{"formula": "Pd₂SrP₂", "sg": "I4/mmm", "xc": "r2SCAN meta-GGA", "energy below which phonons contribute half of the electrical resistivity at 77 K [meV]": 9.1}
{"formula": "In₂Ni₃S₂", "sg": "R3̄m", "xc": "r2SCAN meta-GGA", "energy below which phonons contribute half of the electrical resistivity at 77 K [meV]": 13}
{"formula": "La₂O", "sg": "P4/mmm", "xc": "r2SCAN meta-GGA", "energy below which phonons contribute half of the electrical resistivity at 77 K [meV]": 8.5}
{"formula": "RhPrGe₃", "sg": "I4mm", "xc": "r2SCAN meta-GGA", "energy below which phonons contribute half of the electrical resistivity at 77 K [meV]": 12}